Calculated properties

## MgCp2 adsorbed on fluorinated α-Al2O3(0001), with 15.3 bridging F per nm², coverage 0.73 per nm², intact
r²SCAN+rVV10 results
surface preparation energy (distortion to the adsorption geometry): 0.00 eV
E_def(adsorbate): 0.00 eV
interaction energy of the deformed adsorbate and surface: -0.40 eV
non-local dispersion part of the adsorption energy: -0.33 eV